BaPt(SeO3)2 (space group C2/m) by r2SCAN -> mass density 5.65 g/cc, signed distance to the hull of all other phases (positive above) 24 meV per atom, atomization energy per atom 4.34 eV atom⁻¹
orthorhombic NiCaSiH (space group Pnma, No. 62) by r²SCAN+rVV10 -> formation enthalpy -0.5 eV atom⁻¹
PbFCl-type barium hydride bromide by r²SCAN+U ΔSCF, scaled to measurement -> estimated lowest Eu²⁺ 4f→5d absorption energy 3.02 eV
Pb2CrO5 (space group C2/m), (001) surface, no spin by r²SCAN+rVV10 -> surface energy γ 0.5 J m⁻²
C: diamond with 1 B and 1 S added, and 4 C removed, structure 74bc39 by r2SCAN -> relative energy (starting structure = 0) -0.63 eV
tetragonal Zr-Pt-Al compound ZrPt5Al2 (space group P4/mmm, No. 123) by r2SCAN -> mass density 15.19 g/cc, signed distance to the hull of all other phases (positive above) 56 meV per atom, atomization energy per atom 6.22 eV atom⁻¹, density of states at the Fermi level 0.38 per eV per atom
240 °C-grown CuI + 20% CuBr alloy (anion share 0.81, Li dopant at 10^16.5 atoms/cm³) by HSE (33% exact exchange) with PBEsol spin-orbit shift -> acceptor binding energy 0.167 eV
CsCl-type potassium iodide by r²SCAN+rVV10 -> net magnetization 0.0 μ_B/atom
tetragonal lutetium oxyiodide (LuOI) (space group P4/nmm, No. 129) by r²SCAN+D4 -> formation enthalpy -2.9 eV atom⁻¹
tetragonal Pt5InP (platinum indium phosphide) (space group P4/mmm, No. 123), (0 0 1) facet by r2SCAN -> surface energy γ 1.4 J m⁻²
Nb5AlSn3 (space group P63/mcm) by r2SCAN -> formation enthalpy -0.2 eV atom⁻¹
MoC on a 2.5 nm/0.7 nm HfO2/SiO2 gate dielectric (3 O-plane N, 4 contact-plane Al) by PBE -> interfacial work of separation 6.02 J m⁻²
tetragonal TlCuF3 (thallium copper fluoride) (space group I4/mcm, No. 140) by r2SCAN -> net magnetization 0.0 μ_B/atom
LiInO2 (space group R-3m) by HSE06 -> calculated minimum direct band gap 4.10 eV
LaPa4 (space group P4/nmm), (001) surface by r2SCAN -> electron work function 2.7 eV
Si–S–Si dimer capped by H3C– on the left and –OCH3 on the right under +0.5% applied strain by VASP (PBE, half hole) -> ΔBE(Si 2p, left atom) 0.67 eV
cubic Be-Al compound Be2Al (space group Fd-3m, No. 227) by r2SCAN -> mass density 2.40 g/cc, atomization energy per atom 3.66 eV atom⁻¹, density of states at the Fermi level 0.278 per eV per atom
L12 Pt3Ni, (1 1 1) facet by PBE -> electron work function 5.5 eV
rhombohedral Na4TeI2 (space group R-3m, No. 166) by DD-RSH-CAM with spin-orbit coupling -> calculated minimum direct energy gap less the fundamental gap with the dielectric-dependent range-separated hybrid DD-RSH-CAM 0.00 eV
hexagonal Th-Ir compound Th2Ir (space group P6/mmm, No. 191), (10-10) facet by r²SCAN+rVV10 -> surface energy γ 1.1 J m⁻²
trigonal HgZr2TiS6 (mercury zirconium titanium sulfide) (space group P3m1, No. 156) by r2SCAN -> volume 24 A^3/atom
SnS, doped with 10^20.2 cm⁻³ Na, grown at 600 °C with anion share 0.7 by HSE (33% exact exchange) defect energies in mass action -> log10 of the free hole concentration p in cm⁻³ 20.20, log10 of the solubility limit in cm⁻³ 20.08, supersaturation (μ − μ_sat) 0.0512 eV
Be ZIF with F at position 2 and F at 4 and 5 by our DFT code (PBE-D4) -> elastic stiffness under uniform volumetric strain 10.6 GPa, zero-frequency dielectric constant 2.08, mass density 1.38 g/cc
LiPtInSn (space group F-43m) by r²SCAN+rVV10 -> formation enthalpy -0.5 eV atom⁻¹